First-principles data

With ωB97M-V//r²SCAN+rVV10, we obtain for bis(ethylcyclopentadienyl)ruthenium adsorbed on a full inhibitor layer of benzoic acid (bound by PhCOOH + OH* → C7H5O2* + H2O; 0.7 per nm²) on methyl-functionalized amorphous SiO$_{2}$ (model of SiOCH) with 2.8 Si-CH$_{3}$/nm² and 1.4 OH/nm² (1.45 nm² supercell) (remark: not checked against measurements; one patch of a glass that a learned potential made; the slab may have a lower form) a molecular adsorption energy (negative if bound) of -0.91 eV.